Calculated properties

Task: estimate the r²SCAN result for GaInHf4N2 [P-6m2].
Answer: bulk modulus B 164 GPa